Computed values

When SrCaLi2Sn2 (P-3m1) is calculated with DFT (r2SCAN), the bulk modulus B is 32 GPa.

We ran rSCAN on HfSnS4 (Pnc2) and found that its average electron effective mass is 0.25 m₀.